r2SCAN+rVV10 predicts that the reaction AlI* + 2 F* → Al vacancy + AlF2I(g) at a top Al atom (originally bonded to 3 F and 3 O) on surface-fluorinated α-Al$_{2}$O$_{3}$(0001), 10.2 F nm⁻² (in a rebuilt form of the surface, 1.37 nm² cell) (remark: not checked against measurements; the starting site has a lower form; the surface has many rebuilt forms, and lower ones may exist) has a desorption energy of the etch product of 4.78 eV.

r2SCAN+rVV10 gives the reaction HfI4* → Hf vacancy + HfI4(g) at a top Hf atom (originally bonded to 5 F and 1 O) on amorphous HfO$_{2}$ with 6.7×10¹⁴ F atoms/cm² (1.19 nm² cell) (remark: not checked against measurements; a state may be metastable; one patch of a glass that a learned potential made; the surface is metastable, as it has a lower form) a desorption energy of the etch product of 4.05 eV.

ωB97M-V//r2SCAN+rVV10 predicts that the reaction Zr(Me2amd)* + 3 F* → ZrF3(Me2amd)(g) (Me2amd = N,N'-dimethylacetamidinate) at the added Zr atom (originally bonded to 6 F) on (100) surface of β-ZrF$_{4}$ with one ZrF$_{4}$ unit added (1.54 nm² cell) (remark: not checked against measurements) has a desorption energy of the etch product of 2.83 eV.

r2SCAN+rVV10 gives the reaction La(CH3)3* → La vacancy + La(CH3)3(g) at a top La atom (originally bonded to 9 F) on LaF3(0001) (1.33 nm² cell) (remark: not checked against measurements) a desorption energy of the etch product of 5.27 eV.

r2SCAN+rVV10 predicts that the reaction HfCl* + 3 F* → Hf vacancy + HfF3Cl(g) at a top Hf atom (originally bonded to 6 F) on amorphous HfF4 (1.39 nm² cell) (remark: not checked against measurements; one site of one small amorphous model) has a desorption energy of the etch product of 2.99 eV.

RPBE//r2SCAN+rVV10 predicts that the reaction In(C2H5)* + 2 F* → In vacancy + InF2(C2H5)(g) at a top In atom (originally bonded to 3 O and 3 F) on fluorinated (111)-oriented slab of bixbyite In$_{2}$O$_{3}$ with 3.4 × 10¹⁴ fluorine atoms per cm² (1.78 nm² cell) (remark: not checked against measurements; a state may be metastable) has a desorption energy of the etch product of 2.14 eV.

r2SCAN+rVV10 predicts that the reaction Ga(dmae)2* + F* → Ga vacancy + GaF(dmae)2(g) (dmae = 2-dimethylaminoethoxide) at a top Ga atom (originally bonded to 3 F and 2 O) on fluorinated β-Ga$_{2}$O$_{3}$(010), θ(F) = 11.6 nm⁻² (1.37 nm² cell) (remark: not checked against measurements; a state may be metastable; the surface is metastable, as it has a lower form) has a desorption energy of the etch product of 5.82 eV.

HSE06-D3(BJ)//r2SCAN+rVV10 predicts that the reaction Zn(OH)2* → Zn vacancy + Zn(OH)2(g) at a top Zn atom (originally bonded to 4 F and 1 O) on fluorinated hexagonal wurtzite (P6_3mc) ZnO(10-10) with 11.9 F/nm² (1.34 nm² cell) (remark: not checked against measurements; the surface is metastable, as it has a lower form) has a desorption energy of the etch product of 3.16 eV.

ωB97M-V//r2SCAN+rVV10 predicts that the reaction Al(py)* + 3 F* → Al vacancy + AlF3(py)(g) (py = pyridine) at a top Al atom (originally bonded to 5 F) on α-AlF$_{3}$(01-12), 5c site (1.92 nm² cell) (remark: not checked against measurements) has a desorption energy of the etch product of 5.76 eV.

r2SCAN+rVV10 predicts that the reaction Zr(hfac)3* + F* → ZrF(hfac)3(g) at the added Zr atom (originally bonded to 6 F) on β-ZrF4(100) with one added ZrF4 unit (1.54 nm² cell) (remark: not checked against measurements; crowded by its periodic images) has a desorption energy of the etch product of 2.80 eV.

RPBE//r2SCAN+rVV10 gives the reaction Ni(C2H5)* + Cl* → Ni vacancy + NiCl(C2H5)(g) at a top Ni atom (originally bonded to 5 Cl) on NiCl$_{2}$(10-14) slab (1.44 nm² cell) (remark: not checked against measurements; another spin state is close in energy; its electronic state is in doubt) a desorption energy of the etch product of 0.28 eV.

RPBE//r2SCAN+rVV10 gives the reaction Ga* + 3 F* → Ga vacancy + GaF3(g) at a top Ga atom (originally bonded to 5 F) on GaF3(01-12) at its fivefold site (2.01 nm² cell) (remark: not checked against measurements) a desorption energy of the etch product of 2.28 eV.

r2SCAN+rVV10 gives the reaction Ti(acac)3* + F* → Ti vacancy + TiF(acac)3(g) at a top Ti atom (originally bonded to 4 O and 2 F) on fluorinated anatase TiO$_{2}$(101) with an F coverage of 10.3 nm⁻² (1.16 nm² cell) (remark: not checked against measurements; a state may be metastable; crowded by its periodic images) a desorption energy of the etch product of 3.51 eV.

r2SCAN+rVV10 gives the reaction Ru(HCOO)* → Ru(HCOO)(g) at the added Ru atom (originally bonded to 3 Ru) on Ru(0001) (one adatom) (1.57 nm² cell) (remark: not checked against measurements; its electronic state is in doubt) a desorption energy of the etch product of 5.45 eV.

RPBE//r2SCAN+rVV10 gives the reaction Mg(NMe2)2* → Mg vacancy + Mg(NMe2)2(g) at a top Mg atom (originally bonded to 5 Cl) on MgCl$_{2}$(10-14) slab (1.56 nm² cell) (remark: not checked against measurements) a desorption energy of the etch product of 2.25 eV.

HSE06-D3(BJ)//r2SCAN+rVV10 predicts that the reaction ScCl3* → Sc vacancy + ScCl3(g) at a top Sc atom (originally bonded to 6 F) on six-coordinated surface site of ScF$_{3}$(100) (1.62 nm² cell) (remark: not checked against measurements; a state may be metastable; includes a rearrangement of the surface; the vacancy's form may be peculiar to r2SCAN+rVV10) has a desorption energy of the etch product of 4.67 eV.